* trigonal PdTiS2 [P3m1]: r2SCAN+rVV10 (remark: without LO-TO splitting) maximum zone-center phonon frequency (no LO-TO splitting) 373 1/cm
* orthorhombic SrCaTi2O6 [Pmc21]: r²SCAN (remark: without LO-TO splitting) maximum zone-center phonon frequency (no LO-TO splitting) 828 1/cm